Computed values

crystal & symmetry & case & theory & ionisation energy [eV] \\
\hline
potassium monophosphide & P212121, no. 19 & (100) surface plane, 15.0 Å thick & r2SCAN & 2.46 \\
Cu2 Hf1 Se2 Te1 & C2/m, no. 12 & (110) surface plane, 11.5 Å thick & PBEsol & 5.27 \\